First-principles data

MgCu3O4 (P3m1)
functional: PET-OMat-S (machine-learned potential)
lowest zone-centre optic mode frequency (negative when imaginary): 54.81 1/cm

W2Hf2S7Se (Pm)
functional: r²SCAN+D3(BJ)
mean bond length between the Hf site and its 6 nearest neighbours: 2.543 Å

MoFeCo2P2 (P-62m)
functional: r2SCAN
remark: doubtful
atomic volume: 11.5 A^3/atom

YCd4SbO4 (P4/mmm), under 5 GPa
functional: PBE
volumetric change: -5.726 %

Sr3HfRuO7 (I4mm)
functional: SevenNet-0 (machine-learned potential)
atomic volume: 14.3 A^3/atom

In2SeS (R3m), (0001)-plane biaxial strain: -0.75%
functional: PBE+D3(BJ)
strain component in the direction normal to (0001): 0.589 %

Zn5S3Se2 (Imm2)
functional: MACE-MPA-0 (machine-learned potential)
formation energy per atom: -0.53 eV/atom

ZnHgI4 (P-4m2), under uniaxial strain of -2.4% in the [100] direction, other dimensions fixed
functional: PBE+D3(BJ)
remark: without LO-TO splitting
highest-frequency Γ mode without LO–TO splitting: 200 1/cm